Task: estimate the HSE06 ΔSCF on r²SCAN+rVV10 geometries result for a surface O atom (bonded to Si, and to Hf of the adsorbate; 0.4 Å below the adsorbate-free surface's top heavy atom) beside the adsorbed product of the step Hf-O-H* + InMe3 → Hf-O-InMe2* + CH4 (earlier: HfCl4 binds at O-H and loses Cl as HCl, then H2O replaces the grafted group's Cl with OH, releasing HCl (three times)) on α-cristobalite SiO2(101) surface with 4.9 single silanol groups per nm² (coverage = 0.61/nm2) (remark: its lab check passed, but had no case like this; the product may have lower forms).
Answer: EB(O 1s) (adsorbate-free surface E_vac = 0, calibrated to one experimental line) 537.11 eV and O 1s BE shift from the substrate signal -0.84 eV